PBEsol predicts that CaO4SrV in I4mm, tetragonal (-2.4% strain applied along the [001] axis) has a mean strain normal to the load axis of 0.717 %.

PBEsol gives HgMgSeTe in R3m, rhombohedral (-3% strain applied along the [1-100] axis) a mean strain normal to the load axis of 1.098 %.

PBEsol predicts that α-N4Si3 in P31c, trigonal (-1% strain applied along the [1-100] axis) has a mean strain normal to the load axis of 0.260 %.

PBE gives TaCo6Ge6 in P6/mmm (+2% uniaxial strain along [1-100]) a mean strain normal to the load axis of -0.439 %.